DFT results

When RbKS₅ (space group Cm) is calculated with r2SCAN, the shortest distance from Rb to its first shell of neighbours is 3.346 Å and the longest distance from Rb to its first shell of neighbours is 3.749 Å.